Sc2C (P-3m1) | rev-vdW-DF2 | net spin moment: 0.0 Bohr magnetons per atom
ordered AuTe₀.₅S₀.₅ (Cm, No. 8) | r2SCAN+rVV10 (remark: without scattering by electrons) | κph,a (300 K, r2SCAN BTE): 1.90 W/(m·K) | lattice thermal cond. κ_latt ∥ b (T = 300 K, r2SCAN, Boltzmann eq.): 9.30 W/(m·K) | phonon thermal conductivity along the c axis at room temperature from r2SCAN Boltzmann transport calculations: 4.94 W/(m·K) | average LTC at room temperature excluding isotope scattering, from r2SCAN Boltzmann transport calculations: 5.31 W/(m·K) | LTC in the direction of easiest heat flow at room temperature from the phonon Boltzmann equation at the r2SCAN level: 9.30 W/(m·K)
MgZn3Se4 (I-42m) | r2SCANh (remark: without LO-TO splitting) | highest-frequency Γ mode without LO–TO splitting: 297 cm-1
Al₂Fe₃Si₃(010) surface (P1̄, No. 2), spin-paired calculation | r2SCAN meta-GGA | surface energy γ: 2.0 J/m2
Pd₅Se₄ (I4/m, No. 87) | r2SCAN, intrinsic part, bands filled at 300 K | r2SCAN SHC: 237 ħ/e S/cm | σSH (r2SCAN, spin ∥ spin current): 85 ħ/e S/cm
Cu2InAlS4 (I-4) | HSE06 hybrid DFT | net spin moment: 0.0 Bohr magnetons per atom
SnTe₄Y₂ (C2/m, No. 12) | r2SCAN+rVV10 | compression modulus: 35 GPa
AlIn₂P₃ (Imm2, No. 44) | r2SCANh | atomic volume: 24 Å3/atom
Nb₃Se₄ (P6₃/m, No. 176) | DFT-LDA | density: 6.81 g/cm^3 | E_hull (compound itself excluded from the hull): -44 meV atom⁻¹ | electronic DOS g(EF): 0.47 per eV per atom
N₄Sc₃Ti (Pm3̄m, No. 221) | r2SCAN meta-GGA | current spin polarisation (positive for majority spin): 0.00 % | lowest Drude plasma frequency in any crystal direction: 4.40 eV | intraband plasma frequency maximised over crystal directions: 4.40 eV | ρλ product: 17.8 10⁻¹⁶ Ω m² | best-axis ρλ product: 17.8 10⁻¹⁶ Ω m² | product of bulk resistivity and mean free path along the least favourable axis: 17.8 10⁻¹⁶ Ω m²
chalcopyrite ZnSiAs2 (I-42d), gap: HSE06, wavelength: 589, thickness: 500 | r2SCAN with independent particles and HSE06's gap, where absorption reaches 1 per μm (remark: 0.58 eV above the gap) | photon energy at which the absorption coefficient reaches 1 μm⁻¹: 2.31 eV
BaO₅PdY₂ (P4/mbm, No. 127) | r2SCAN meta-GGA | G-modulus: 69 GPa | E-modulus: 180 GPa
Ba₂O₆PrSb (R3̄, No. 148) | r2SCAN meta-GGA | density: 6.57 g/cm^3 | E_hull (compound itself excluded from the hull): -80 meV atom⁻¹ [observed: Ba2O6PrSb (Fm-3m): density 6.676 g/cm³]
Ba₂PdSn₃ (P6/mmm, No. 191), spin-orbit: if heavy | the Boltzmann equation for a metal (r2SCAN, scaled by Ziman's formula, with PBEsol's spin-orbit correction) | phonon-limited resistivity at 77 K from the Ziman formula (r2SCAN, including any spin-orbit correction): 24.11 micro-ohm cm
stannite CdCu₂SiTe₄, temperature: 600, carriers: electrons, doping: 19 | r2SCAN meta-GGA | effective polar optical phonon energy: 19 meV | longitudinal elastic constant supplied to AMSET: 85 GPa
Ag₃Se₄Ti (P4̄3m, No. 215) | r2SCAN meta-GGA | G-modulus: 7 GPa | E-modulus: 19 GPa
lutetium carbodiimide (R3̄c, No. 167), temperature: 300 | HSE06 hybrid DFT | phonon thermal conductivity along c at room temperature from Boltzmann transport calculations with the HSE06 hybrid functional: 5.39 W/(m·K)
Mg6IrTl2 (P-62m) | r2SCAN meta-GGA | G-modulus: 29 GPa | E-modulus: 73 GPa
BaO₇Sr₂Ti₂ (I4/mmm, No. 139) | HSE06 hybrid DFT | enthalpy of formation: -3.2 eV atom⁻¹
Ho₅S₄ (R3̄m, No. 166) | r2SCAN meta-GGA (remark: 4f moments left out; the magnetic order is undecided) | net spin moment: 0.0 Bohr magnetons per atom
Ir₂O₉Sr₄ (P3̄m1, No. 164) | r2SCAN meta-GGA | density: 6.74 g/cm^3 | E_hull (compound itself excluded from the hull): 76 meV atom⁻¹ | cohesive energy per atom: 5.21 eV atom⁻¹ | electronic DOS g(EF): 0.16 per eV per atom
ordered Mg₀.₈Zn₀.₂O (C2/m, No. 12) | HSE06 hybrid DFT | computed direct band gap: 5.61 eV
Mo₇Ta (Im3̄m, No. 229) | r2SCAN meta-GGA | enthalpy of formation: -0.1 eV atom⁻¹
GeHoPt (Pnma, No. 62) | r2SCAN meta-GGA | ρ(300 K): 34 micro-ohm cm